Nb-doped HfS₂ (P3̅m1), 2.08% Nb_Hf, 3.1×10²⁰ cm⁻³, bulk layered crystal, periodic array of neutral dopants, at the undoped r2SCAN+rVV10 lattice, site symmetry 2/m, no spin-orbit coupling by TASK on r²SCAN+rVV10 geometries (remark: not checked against measurements; another form is close in energy, and other methods may prefer it; other states lie between the host-like edges) → computed change in the band gap on doping (between the host-like band edges) 0.004 eV
BH₃(a) → BH₂(a) + H(a) on the Pt(111) facet by r²SCAN+rVV10//rev-vdW-DF2 (remark: the same calculation in rev-vdW-DF2 missed its lab check; the saddle is mainly another motion than the bond's breaking; further bonds break past the saddle) → activation barrier from the adsorbed reactant 0.03 eV, energy of the transition state relative to the gas-phase reactant -2.79 eV
single Zr atom on free-standing monolayer 1H-TaS₂ with one S of the top layer substituted by O by rev-vdW-DF2 (remark: the same calculation in r2SCAN+rVV10 missed its lab check) → binding energy (at its deepest site, against the free atom, positive if bound) 8.03 eV, energy relative to the free atom (at the transition state for passing through) -4.43 eV, energy relative to bulk Zr (at its deepest site) -1.68 eV, energy relative to bulk Zr (at the transition state for passing through) 1.92 eV, energy relative to an adatom on the pristine sheet (at its deepest site) -0.55 eV, energy relative to an adatom on the pristine sheet (at the transition state for passing through) 3.05 eV
the gas-phase protolysis Pt(CH2CHCH2)2 + CH3CH2OH → Pt(CH2CHCH2)(CH3CH2O) + CH3CHCH2 by transition-state theory with Eckart tunneling on ωB97M-V//ωB97X-D3(BJ) (remark: this method missed its lab check on rates) → log10 of the reaction probability per collision (100 °C, high-pressure limit) -14.1, log10 of the reaction probability per collision (200 °C, high-pressure limit) -12.3, log10 of the reaction probability per collision (300 °C, high-pressure limit) -11.1, log10 of the reaction probability per collision (400 °C, high-pressure limit) -10.3